DFT results

When the (001) surface of RbBaTaO4 (space group P4/nmm) is calculated with r2SCAN+rVV10, the surface energy is 0.28 J m⁻². We ran DFT-r2SCAN on a (310) slab of monoclinic ThB₄O₈ (space group C2/c, monoclinic) and found that its ionisation energy is 7.09 eV. When a (103) slab of tetragonal thallium silver zinc selenide TlAgZn₂Se₄ (space group I-42m, tetragonal) is calculated with DFT-r2SCAN, the surface energy is 0.40 J m⁻². When monoclinic barium vanadium oxide BaV₁₀O₁₇ (space group C2/c, monoclinic) is calculated with r2SCAN+U, the mass per unit volume is 5.03 g/cm³ and the signed distance to the hull of all other phases (positive above) is -3 meV atom⁻¹. We ran DD-r2SCANH with spin-orbit coupling on phenacite-type Li₂MoO₄ and found that its calculated energy band gap is 8.24 eV. When orthorhombic intermetallic NiPd₂Hg₂Al₂ (space group Cmmm, orthorhombic) is calculated with DFT-r2SCAN, the E_f is -0.53 eV per atom. We ran DFT-r2SCAN on hexagonal Lu₄Ni₃Si₃I (space group P-6m2, hexagonal) and found that its mass per unit volume is 8.44 g/cm³, its signed distance to the hull of all other phases (positive above) is 26 meV atom⁻¹, its cohesive energy per atom is 5.12 eV per atom and its density of states at the Fermi energy is 0.54 per eV per atom. When a (001) slab of tetragonal Co₆Pt₁₈BP₃ (space group P4/mmm, tetragonal) (slab: large) is calculated with DFT-r2SCAN, the E_ads of H₂O (r2SCAN) is -0.60 eV, the E_ads of NH₃ (r2SCAN) is -1.27 eV and the adsorption energy of H₂O relative to that of NH₃ at the r²SCAN level is 0.68 eV. When rhombohedral GeP₃ (space group R-3m, rhombohedral) is calculated with r2SCAN+rVV10, the E_f is 0.01 eV per atom. We ran r2SCAN+U with 0.1 eV on Co and 0.1 eV on V on the (100) surface of CoV3O9 (space group C2/c) (on: cation, u: Co 0.1 V 0.1) and found that its E_ads(H₂O) on a metal or metalloid ion is -1.12 eV, its E_ads(NH₃) on a metal or metalloid ion is -1.50 eV and its adsorption energy difference (H₂O minus NH₃) at a metal or metalloid cation site is 0.39 eV. We ran DFT-r2SCAN on trirutile Cr₂WO₆ and found that its bulk modulus B is 233 GPa. When rhombohedral lanthanum niobium oxide La₆NbO₁₂ (space group R-3, rhombohedral) is calculated with DFT-r2SCAN, the largest local moment is 0.15 μ_B, the μ_0M_s is 0.04 T, the magnitude of the spin polarization at the Fermi level is 100 % and the FM stabilisation energy against the most favourable competing order is 11 meV per magnetic atom.